First-principles data

We ran r²SCAN on fluorine at the Σ5 (310)[001] symmetric tilt grain boundary in fcc iridium (0.94 nm² per solute atom) (remark: this method missed its lab check) and found that its ΔE_seg for the most stable segregation site, bulk Ir substitutional reference (negative = attractive) is -1.74 eV.